Q: What does r2SCAN+rVV10//rev-vdW-DF2 give for the reaction Ru(dmbd)(CO)3* → Ru(dmbd)(CO)2* + CO* on Ru(10-15) precovered with 5.9 CO per nm² (1.69 nm² cell, dmbd: 2,3-dimethylbutadiene) (remark: the same calculation in rev-vdW-DF2 missed its lab check on clean surfaces' barriers; no saddle, and the path may rise further)?
A: The energy of the proposed path's top above the adsorbed reactant is 0.39 eV.

Task: estimate the HSE06 on r2SCAN geometries result for a Ga atom (bonded to 5 O at 1.87 to 2.30 Å) in gallium zinc oxide (amorphous, 1 Ga per 5 Zn) (defect-free, quenched sample 7) (remark: such values missed their lab check; a learned potential made the glass; the sign means little, as η is near 1).
Answer: quadrupole coupling C_Q of ⁷¹Ga -15.4 MHz

Task: estimate the BEEF-vdW + harmonic transition-state theory on rescaled rev-vdW-DF2 geometries and vibrations result for outward diffusion of nitrogen at the Si/Ti-terminated C54-TiSi2(131) surface (axes a < b < c, the most weakly bound atom of an adsorbed layer of 5.4 N atoms/nm² (4 per cell), with the others left on the surface, from its most stable site 2.15 to 4.3 Å deep to that up to 2.15 Å deep) (remark: not checked against measurements).
Answer: log10 of the rate constant in s⁻¹ (200 °C) -0.5, log10 of the rate constant in s⁻¹ (300 °C) 1.9 and log10 of the rate constant in s⁻¹ (400 °C) 3.6

Q: What does RPBE on r2SCAN geometries give for one impact of a neutral 50 eV Ar atom on self-supported h-BN sheet one atomic layer thick (incident at 75° from the normal, on a line that passes 1.94 Å from N at the top and 1.56 Å from B at the top, slab at 0 K, at the moment of the greatest force on the projectile) (remark: not checked against measurements; one trajectory, not a mean)?
A: The potential energy (relative to the slab at rest and the projectile far away) is 3.35 eV.

Task: estimate the PBEsol on HSE06 geometries result for the O_P–Mg_Ga complex in GaP (charge -1, spin 1/2, about Cs symmetry, nucleus: Ga with 4 P at 2.36 to 2.37 Å, 3.9 Å from the atom with the most spin) (remark: the isotropic part lacks core polarization).
Answer: isotropic ⁶⁹Ga hyperfine coupling a 86.3 MHz and axial ⁶⁹Ga hyperfine coupling b (A∥ = a + 2b) 3.94 MHz

Q: What does HSE06 on r2SCAN+rVV10 geometries give for GaN:Mg,Ta (8.33 and 4.17 cat%, respectively), layered hexagonal structure with the layers fixed flat (stress-free, one quasi-random Ga42Mg4Ta2N48 cell) (remark: not checked against measurements)?
A: The highest filled level relative to the wurtzite phase's (aligned at the anions) is 0.52 eV and the lowest empty level relative to the wurtzite phase's (aligned at the anions) is 0.02 eV.

Q: What does hybrid DFT (HSE06) give for the C_O–Ba_Hf complex in monoclinic HfO2 (charge +1, spin 1/2, on the O site with 3 Hf at a mean 2.08 Å, about C1 symmetry, nucleus: O with 1 C at 1.42 Å and 3 Hf at 2.21 to 2.35 Å, 1.42 Å from the atom with the most spin) (remark: this charge is never the stable one)?
A: The isotropic ¹⁷O hyperfine coupling a is -13.3 MHz, the axial ¹⁷O hyperfine coupling b (A∥ = a + 2b) is -14.2 MHz, the quadrupole coupling eQVzz/h of ¹⁷O is -7.51 MHz, the field-gradient asymmetry η is 0.50, the net spin on the atom (in its Voronoi cell) is 0.085 electrons and the net s spin on the atom (in its PAW sphere) is 0.002 electrons.

Q: What does HSE06 ΔSCF on r2SCAN+rVV10 geometries give for a Ti atom (in I3Ti; bonded to 3 I, and to 2 O of the surface) of reacted TiI4 (split into I3Ti (on O and Zr) and I (on Zr)) on pristine (-111) facet of m-ZrO2 (coverage 0.75 per nm²) (remark: not checked against measurements; other products may be lower; less sure, as electrons probably drifted into a level that the hole pulls down; less sure for a transition metal in a compound)?
A: The core-level Ti 2p3/2 binding-energy shift (relative to Ti bonded to 4 I in gaseous titanium tetraiodide) is -0.87 eV.